Task: estimate the rev-vdW-DF2//r2SCAN+rVV10 result for the reaction Hf(NMe2)4 → Hf(NMe2)3* + NMe2* (dissociative adsorption) on unterminated amorphous HfO2 (1.19 nm² supercell) (remark: r2SCAN+rVV10 missed its lab check on barriers; a higher saddle may lie on the way; one patch of a glass that a learned potential made; the saddle covers only a later part of the step; the saddle covers only part of the step; the saddle may be that of another motion).
Answer: reverse barrier height 0.08 eV

Q: What does rev-vdW-DF2//r2SCAN+rVV10 give for the reaction MoO2Cl2 → MoO2Cl* + Cl* (dissociative adsorption) on bare Au(111) (1.16 nm² cell) (remark: r2SCAN+rVV10 missed its lab check on barriers; a higher saddle may lie on the way; the saddle covers only a later part of the step; the saddle covers only part of the step)?
A: The reverse reaction barrier is 0.06 eV.

Task: estimate the HSE06 result for a Ge dangling bond (backed by three Ge) near the interface of GeO2 on Ge(001) (0.9 Å into the Ge from interface 1, total charge 0, reaction: Ge• + H2O → Ge-OH + H) (remark: one path at one site in one model; the bonds that change differ from those named; the released atom ends up bonded, not free; an end point may not be fully relaxed; may include a change elsewhere in the stack; more than one step, with one saddle converged; the path dips below its end; not checked against measurements).
Answer: activation energy of the reverse reaction 0.38 eV

Q: What does RPBE//r2SCAN+rVV10 give for the reaction Ga(C2H5)3(g) + H* → Ga(C2H5)2* + C2H6(g) (exchange with a surface group; the molecule's C atom bonds to the surface group's H atom, and the rest of the molecule stays on the surface) at a surface Al atom on H/AlN(0001) (H coverage of 3/4 monolayer, surface supercell of 1.00 nm²) (remark: not checked against measurements; a higher saddle may lie on the way; a lower path may exist; other bonds change too; the saddle covers only a later part of the step; the saddle covers only part of the step)?
A: The reverse activation barrier measured from the adsorbed final state is 2.27 eV.